Simulation summary

- Cu2Ge (P-62m): LAK density of states within about 0.2 eV of the Fermi level 0.297 states/eV per atom